Calculated properties

With MS-PBEl, we obtain for tetragonal NiCu₂Zn₃ in P4/mmm a density of states within about 0.4 eV of the Fermi level of 0.332 states/eV per atom.
With HSE06+D3(BJ), we obtain for a neutral Pt interstitial in Pt3S2Se2Te2 in C2/m (27-atom cell) a density of states within about 0.4 eV of the Fermi level of 0.185 states/eV per atom.
With r2SCAN+D3(BJ)+SOC, we obtain for a Se_Te center in tetragonal Sc₂Pd₈Te in P4/mmm (1 in 4) a density of states within about 0.4 eV of the Fermi level of 0.305 states/eV per atom.
With HSE, we obtain for a neutral In_Hf center in cubic HfMn₄In in F4̄3m (24-atom cell) a density of states within about 0.4 eV of the Fermi level of 0.402 states/eV per atom, a spin polarisation near the Fermi level of 1.29 % and a largest spin moment on one atom of 3.619 μB.
With r²SCAN, we obtain for cubic Ca₃InO in Pm3̄m a density of states within about 0.4 eV of the Fermi level of 0.506 states/eV per atom.
Calculations on a neutral Sc vacancy (6-fold site) in Sc3BC3 in P4/mmm (28-atom cell) with HSE03 yield a density of states within about 0.4 eV of the Fermi level of 0.163 states/eV per atom.
With r²SCAN, we obtain for a Co_Rh center in tetragonal SrRhNiGa₂ in I4̄m2 (1 in 5) a density of states within about 0.4 eV of the Fermi level of 0.458 states/eV per atom.
With HSE, we obtain for tetragonal Hf₄Zr₃C₂N₅ in I4mm a density of states within about 0.4 eV of the Fermi level of 0.228 states/eV per atom.
With HSE, we obtain for Sc4GeTe3 in Cmmm a density of states within about 0.4 eV of the Fermi level of 0.384 states/eV per atom.
Calculations on an Ag_Pt center (site 3 of 5) in tetragonal Pt₁₂Ni₃Cu in P4/mmm (8.33% Ag) with OFR2 yield a density of states within about 0.4 eV of the Fermi level of 1.168 states/eV per atom, a spin polarisation near the Fermi level of -26.57 % and a largest spin moment on one atom of 0.786 μB.
With HSEsol, we obtain for an Al_Pb center in tetragonal La₂Pd₂Pb in P4/mbm (1 in 6) a density of states within about 0.4 eV of the Fermi level of 0.474 states/eV per atom.
Calculations on tetragonal CaPd₁₂Sn₃ in P4/mmm with rMS-RPBEl yield a density of states within about 0.4 eV of the Fermi level of 0.566 states/eV per atom.
With HSE, we obtain for a Hg_Al center in hexagonal ZrAgAl in P6₃/mmc (1 in 12) a density of states within about 0.4 eV of the Fermi level of 0.567 states/eV per atom.
Calculations on ZrTeSe in Cm with GGA-PBEsol yield a density of states within about 0.4 eV of the Fermi level of 0.341 states/eV per atom, a shear modulus (Hill average) of 36.86 GPa, a Young's modulus (Hill average) of 94.75 GPa, an energy of mixing from ZrTe2 and ZrSe2 in the C2/m structure of 30.16 meV/atom, a Poisson's ratio (Hill average) of 0.285 and a longitudinal speed of sound in a polycrystal of 4.166 km/s.
With SG4, we obtain for a neutral V_Cu center (site 4 of 4) in monoclinic Cu₈In₃Sn in Cm (36-atom cell) a density of states within about 0.4 eV of the Fermi level of 0.255 states/eV per atom.
With r²SCAN, we obtain for cubic LaAg₅ in F4̄3m a density of states within about 0.4 eV of the Fermi level of 0.489 states/eV per atom.
With v2-sregTM, we obtain for tetragonal Ta₂NbIr in P4₂/mmc a density of states within about 0.4 eV of the Fermi level of 0.627 states/eV per atom.
Calculations on a neutral Ag_In center (site 3 of 5) in monoclinic Ag₃In₅Sn in Cm (27-atom cell) with HSE yield a density of states within about 0.4 eV of the Fermi level of 0.349 states/eV per atom.
With MGGAC, we obtain for monoclinic CoTa₂Se₆ in C2/m a density of states within about 0.4 eV of the Fermi level of 0.377 states/eV per atom.
With GGA-PBEsol, we obtain for a neutral V_Al center (4-fold site) in tetragonal LaGaAl₃ in I4mm (45-atom cell) a density of states within about 0.4 eV of the Fermi level of 0.462 states/eV per atom.
With GGA-PBEsol, we obtain for a neutral V_Ta center (site 1 of 3) in tetragonal Ta₅Mo in P4/mmm (24-atom cell) a density of states within about 0.4 eV of the Fermi level of 1.125 states/eV per atom.
With OFR2, we obtain for a neutral Inᵢ center in orthorhombic Au₁₂In₃Bi in Amm2 (32-atom cell) a density of states within about 0.4 eV of the Fermi level of 0.283 states/eV per atom.
With GGA-PBEsol, we obtain for a neutral V_Pd center in orthorhombic PdAu in Pmma (32-atom cell) a density of states within about 0.4 eV of the Fermi level of 0.931 states/eV per atom.
Calculations on Sr2Cu3InSn4 in C222 with GGA-PBEsol yield a density of states within about 0.4 eV of the Fermi level of 0.317 states/eV per atom.
With GGA-PBEsol, we obtain for a neutral Mn vacancy in MnAu5Cu in P4/mmm (28-atom cell) a density of states within about 0.4 eV of the Fermi level of 0.274 states/eV per atom, a spin polarisation near the Fermi level of 1.83 %, a net spin moment of the cell of 14.05 μB and a largest spin moment on one atom of 4.249 μB.
With HSE12, we obtain for tetragonal Ti₂ZrCoRh₂ in I4mm a density of states within about 0.4 eV of the Fermi level of 0.349 states/eV per atom and a spin polarisation near the Fermi level of 23.99 %.
Calculations on Ca2YCu4Ge4 in C2/m with GGA-PBEsol yield a density of states within about 0.4 eV of the Fermi level of 0.408 states/eV per atom.
Calculations on a Na_Si center in tetragonal dizirconium silicide (Zr₂Si) in I4/mcm (25% Na) with DFT-LDA yield a density of states within about 0.4 eV of the Fermi level of 0.802 states/eV per atom.
With GGA-PBEsol, we obtain for a neutral V_Cu center (site 1 of 5) in monoclinic pentacopper silicide (Cu₅Si) in Cm (36-atom cell) a density of states within about 0.4 eV of the Fermi level of 0.308 states/eV per atom.
With r2SCAN+rVV10+SOC, we obtain for a Pb_Bi center (site 2 of 4) in tetragonal La₄Ni₃Bi₈ in P4̄m2 (1 in 16) a density of states within about 0.4 eV of the Fermi level of 0.666 states/eV per atom.
Calculations on a neutral B interstitial in Zr3N2 in R-3c (30-atom cell) with GGA-PBEsol yield a density of states within about 0.4 eV of the Fermi level of 0.428 states/eV per atom.
Calculations on Ge substituting for Si in Sr2RuRhSi2 in P-4m2 (12.5% Ge) with HSE (remark: doubtful: it relaxed to a cell whose proportions differ from the given one's by over 8%) yield a density of states within about 0.4 eV of the Fermi level of 0.440 states/eV per atom.